DFT results

Crystal, Space group, Case, Theory, Remark, Base-10 logarithm of the number of vacancies per host atom needed to bind half of the argon atoms at 100 °C, Base-10 logarithm of the number of vacancies per host atom needed to bind half of the argon atoms at 400 °C, Base-10 logarithm of the number of vacancies per host atom needed to bind half of the argon atoms at 800 °C
TiN, Fm-3m, Ar trapped at a vacancy of Ti, r2SCAN+rVV10 on rescaled r2SCAN geometries, "not checked against measurements; the small cell strains the interstitial, raising its energy", -90.4, -49.5, -30.6